Simulation summary

compound, space group, system, functional, result
NbMoS₄, "R3m, rhombohedral", -, HSE06+D3(BJ), volume 17.1 Å3/atom
In3Ga2N5, C2/m, on the lattice of In3Al2N5, DFT-PBEsol, calculated direct band gap 0.638 eV